Calculated properties

Nb$_{2}$Rh$_{5}$Pt$_{5}$ (space group #12) / PET-MAD-S 1.6 (machine-learned potential) / formation energy: -0.49 eV per atom
Al$_{6}$C$_{3}$N$_{2}$ (space group #166), substitutional Zn on the Al site (next to 1 C and 3 N), 1 of 24 replaced / HSE / theoretical widest gap near the Fermi level: 0.785 eV
ThIrBi, (110) surface slab, thickness ≈ 7 Å, La substituted for the outermost Th / r²SCAN / work function: 3.33 eV
Ca$_{2}$MnO$_{4}$ (space group #55) / GGA-PBEsol / volume: 11.5 Å³ per atom
La$_{2}$CuZn$_{4}$Al$_{3}$ (space group #115), neutral La-on-Zn antisite defect (site 3 of 3), 30-atom supercell, referenced to the pure elements / r2SCAN+SOC (remark: doubtful: it includes the strain energy of another functional's geometry) / formation energy: 1.46 eV
(110)-oriented Sc$_{2}$Zr$_{2}$O$_{7}$ surface (space group #12), d$_{slab}$ = 5.3 Å / GGA-PBEsol / surface energy: 1.03 J/m²
(100)-oriented AgInSn$_{3}$ surface (space group #12), d$_{slab}$ = 9.2 Å / DFT-LDA / work function: 4.17 eV
Rb$_{2}$ReBr$_{6}$ (space group #225), neutral Re-site vacancy, calculated in a cell of 36 atoms / GGA-PBEsol (remark: not the ground state) / net spin moment of the cell: 5 μB / largest spin moment on one atom: 1.421 μB
Cu4Zn3Al2 (space group P-3m1), (10-10) surface, 14.3 Å film / SOGGA (remark: doubtful: the cells may differ in a second way, such as a distortion that only some of them made, so their differences needn't come from the stated change) / density of states within about 0.2 eV of the Fermi level: 0.304 states/eV per atom
(010)-oriented Ba$_{2}$GeNAs surface (space group #11), d$_{slab}$ = 8.4 Å / GGA-PBEsol / theoretical smallest direct gap: 0.369 eV
Mg$_{2}$SiO$_{4}$ (space group #36), substitutional As on the Si site, 1 of 6 replaced / GW (G0W0 from r2SCAN) / theoretical widest gap near the Fermi level: 2.580 eV / theoretical gap between filled and empty levels: 2.347 eV [experiment: undoped Mg2SiO4 (forsterite, Pnma): band gap 8.7 eV (300 K, normal-incidence specular reflectance)]
Pd2Au8Ag (space group C2/m) / r²SCAN / volume: 17.0 Å³ per atom
TaRh (space group #123) / GGA-PBEsol / elastic constant C13: 193.9 GPa / elastic constant C33: 426.4 GPa / elastic constant C44: 122.8 GPa / Poisson's ratio (Hill average): 0.340 / longitudinal speed of sound in a polycrystal: 5.021 km/s / transverse speed of sound in a polycrystal: 2.472 km/s
Ca2Ir2GaSi (space group P4mm), Mg substituting for Ca (8-fold site), 1 in 8 / HSE / density of states within about 0.4 eV of the Fermi level: 0.288 states/eV per atom
La2YNi (space group Pnma) / GGA-PBEsol / formation energy: -0.17 eV per atom
MgLaCu2Al (space group I-4m2) / GGA-PBEsol / formation energy: -0.22 eV per atom
GeAs$_{2}$Te$_{4}$ (space group #166), substitutional Sc on the Te site (3-fold site), 1 of 16 replaced / PET-OMat-S (machine-learned potential) (remark: doubtful: it includes the strain energy of another functional's geometry) / substitution energy: -1.15 eV
SnTe$_{5}$, (100) surface slab, thickness ≈ 11 Å, S substituted for the outermost Te / PBEsol+SOC / theoretical band gap: 0.00 eV
La$_{3}$P$_{2}$ (space group #166), neutral P-site vacancy, calculated in a cell of 35 atoms / vdW-DF2 / density of states within about 0.4 eV of the Fermi level: 1.145 states/eV per atom
(110)-oriented Cs$_{2}$TaBr$_{2}$I$_{4}$ surface (space group #12), d$_{slab}$ = 19.3 Å / SevenNet-l3i5 (machine-learned potential) / surface energy: 0.01 J/m²
Sn$_{3}$O$_{4}$ (space group #14), 2D form, 1L / PET-OMAD-S+D3(BJ) (machine-learned potential) / cleavage energy: 0.64 J/m²
YPt$_{9}$Ga$_{2}$ (space group #123), neutral Ga-site vacancy, calculated in a cell of 24 atoms / GGA-PBEsol / density of states within about 0.4 eV of the Fermi level: 0.686 states/eV per atom
YTi$_{2}$Pd$_{9}$ (space group #123), neutral Ti-on-Pd antisite defect (site 2 of 4), calculated in a cell of 24 atoms / r²SCAN / density of states within about 0.4 eV of the Fermi level: 0.515 states/eV per atom
PuOCl (space group #129) / GGA-PBEsol (remark: doubtful) / density of states within about 0.2 eV of the Fermi level: 2.075 states/eV per atom / spin polarisation near the Fermi level: 100 %